DFT results

Within r²SCAN, CoAlCr4S8 (space group F-43m) is found to have an electron DOS mass m_de of 6.5 m0, a conduction band effective density of states N_c at room temperature of 4.2e+20 per cm³, an energy separation to the next conduction band of the same spin of 0.00 eV, a hole effective mass of 5.3 m0, a m_h* (DOS) of 6.4 m0 and an effective density of states for holes at room temperature of 4.1e+20 per cm³.

Zr6MnBi2 (space group P-62m) was studied in r²SCAN, where its G equals 51.4 GPa, its E equals 132 GPa, its Poisson ratio equals 0.28, its crystallographic density D_x equals 8.30 g/cm3, its K equals 97.1 GPa and its universal anisotropy factor A_U equals 0.48.

Within r²SCAN, Mo2Pd3 (space group I4/mmm) is found to have a smallest molybdenum–molybdenum separation d_min of 2.73 Å and a smallest palladium–palladium separation d_min of 2.73 Å.

Cs2KMnCl6 (space group I4/mmm) was studied in r²SCAN+U+rVV10, where its number of electrons in occupied 3p states per Cl atom equals 5.6 and its band center ε_3p − E_VBM of occupied Cl states equals -1.89 eV.

Within r²SCAN+U, MgTi4O8 (space group F-43m) is found to have a magnesium electric field gradient (V_zz) of -0.075 ×10²¹ V/m², a η_Q(Mg) of 0.82, a magnitude of the Mg quadrupole coupling constant of 0.362 MHz, a highest NQR transition frequency for Mg of 0.099 MHz, a titanium electric field gradient (V_zz) of 3.26 ×10²¹ V/m² and a η_Q(Ti) of 0.27.

Within r²SCAN, La2Cu2In (space group P4/mbm) is found to have a G of 21.7 GPa, an E of 58.2 GPa, a Poisson ratio of 0.34, a crystallographic density D_x of 7.11 g/cm3, a K of 61.5 GPa and a universal anisotropy factor A_U of 0.79.

Within r²SCAN, Zr2CuAl2 (space group C2/m) is found to have a number of electrons in occupied 4d states per Zr atom of 3.1, a band center ε_4d − E_F of occupied Zr states of -1.50 eV, a number of electrons in occupied 3d states per Cu atom of 9.7, a band center ε_3d − E_F of occupied Cu states of -3.51 eV, a number of electrons in occupied 3p states per Al atom of 2.5 and a band center ε_3p − E_F of occupied Al states of -2.29 eV.

Ba2CuTi2F14 (space group C2/c) was studied in r²SCAN+U, where its opposite-spin valence band edge below the VBM equals 0.01 eV and its opposite-spin CBM relative to the overall CBM equals 0.44 eV.

Zr5Ru4Ag (space group P4/mmm) was studied in r²SCAN, where its lightness (L*) equals 76, its colour parameter a* equals 0.00, its b* equals 5 and its CIELAB chroma equals 5.

Nb2O3F3 (space group R-3m) was studied in r²SCAN, where its interband contribution to ε_2 at 0.5 eV equals 0.13, its interband contribution to ε_2 at 0.75 eV equals 0.04, its interband contribution to ε_2 at 1 eV equals 0.02, its interband contribution to ε_2 at 1.25 eV equals 0.01, its interband contribution to ε_2 at 1.5 eV equals 0.01 and its interband contribution to ε_2 at 2 eV equals 0.01.

Within HSE06, NaBaP3O6N3H3 (space group C2/m) is found to have a theoretical minimum direct energy gap of 6.94 eV and a theoretical band gap with SOC of 6.59 eV.

Within r²SCAN, Y2GeSi2 (space group Immm) is found to have a cell volume per atom of 21 Å³ per atom.

Within r²SCAN+rVV10, C4H12BKO12Sr (space group P1) is found to have an electron DOS mass m_de of 5.3 m0, a conduction band effective density of states N_c at room temperature of 3.1e+20 per cm³, an energy separation to the next conduction band of 0.52 eV, a hole effective mass of 11 m0, a m_h* (DOS) of 10 m0 and an effective density of states for holes at room temperature of 8.5e+20 per cm³.

Within r²SCAN+U, Cu2CoO4 (space group Fd-3m) is found to have an interband contribution to ε_2 at 3 eV of 8.1 and an interband contribution to ε_2 at 5 eV of 2.2.

ScCrO4 (space group Fddd) was studied in r²SCAN+U, where its formation energy per atom equals -2.6 eV/atom.

CrV5O12 (space group C2) was studied in r²SCAN+U, where its B_0 equals 77 GPa.

Within r²SCAN, Cu3Au-type PtCu3 is found to have a platinum electric field gradient (V_zz) of 0.00 ×10²¹ V/m², a copper electric field gradient (V_zz) of 3.15 ×10²¹ V/m², a η_Q(Cu) of 0.00, a magnitude of the Cu quadrupole coupling constant of 16.8 MHz and a highest NQR transition frequency for Cu of 8.38 MHz.

EuGeRuO6 (space group P312) was studied in r²SCAN shifted to the HSE06 gap, where its static index of refraction (electronic only) equals 2.34, its optical dielectric constant equals 5.46, its real refractive index (589 nm) equals 2.61, its double refraction at long wavelengths equals 0.127, its 589 nm birefringence equals 0.294 and its E_onset (direct absorption, α = 1/μm) equals 2.54 eV.

Within r²SCAN, Mg4NiIr (space group P4/mmm) is found to have a first-neighbor distance r(Mg–Ir) of 2.65 Å and a first-neighbor distance r(Mg–Ni) of 2.65 Å.

Within r²SCAN+rVV10, K3SrCd2Cl9 (space group P-3m1) is found to have a strontium electric field gradient (V_zz) of -4.12 ×10²¹ V/m², a η_Q(Sr) of 0.00, a magnitude of the Sr quadrupole coupling constant of 30.4 MHz, a highest NQR transition frequency for Sr of 5.07 MHz, a cadmium electric field gradient (V_zz) of 0.77 ×10²¹ V/m² and a η_Q(Cd) of 0.00.

Within r²SCAN+rVV10 shifted to the HSE06 gap, C9H12N8 (space group P-1) is found to have a static index of refraction (electronic only) of 1.79, an optical dielectric constant of 3.19, a real refractive index (589 nm) of 1.83, a double refraction at long wavelengths of 0.416, a 589 nm birefringence of 0.461 and a V-number of 23.

C8H12CaN2O8 (space group P21/c) was studied in r²SCAN+rVV10, where its average QTAIM atomic volume of Ca equals 11.9 Å^3, its average QTAIM atomic volume of C equals 6.2 Å^3, its average QTAIM atomic volume of O equals 17.0 Å^3, its average QTAIM atomic volume of N equals 10.7 Å^3 and its average QTAIM atomic volume of H equals 4.2 Å^3.

Within r²SCAN+rVV10, C22H34I6N2Pd2 (space group P-1) is found to have a theoretical VBM–CBM gap of 1.4 eV.

Cs3LiCu2Br8 (space group P-3m1) was studied in r²SCAN+rVV10, where its net magnetization equals 0.1 μB per atom.